Calculated properties

Si2N2O in Cmc21, Al on Si's site next to Al on Si's site, charge -1, spin 1/2, about C1 symmetry, nucleus: N with 1 Si at 1.73 Å and 2 Al at 1.87 to 1.88 Å, with the most spin by PBEsol on HSE06 geometries → ¹⁴N isotropic hyperfine coupling constant 13.9 MHz, dipolar hyperfine coupling T of ¹⁴N (A∥ = A_iso + 2T) 28.9 MHz, ¹⁴N nuclear quadrupole coupling constant 3.99 MHz, ∫(ρ↑ − ρ↓) dV over the atom's Voronoi cell 0.637 electrons